| Crystal | Symmetry | Method | Volume [Å³/atom] |
|---|---|---|---|
| CaPd2P2 | I4/mmm | DFT-PBEsol | 16.3 |